Calculated properties

According to r2SCAN+rVV10, Bi<sub>2</sub>CoTe<sub>5</sub> in No. 5 has a density of 7.42 g/cm³, an energy above competing phases of 46 meV/atom, a cohesive energy of 3.02 eV/atom and a states at Fermi level of 0.14 per eV per atom.
At the r²SCAN level, SrCrTiO<sub>6</sub> in No. 2 shows a formation energy of -2.8 eV per atom.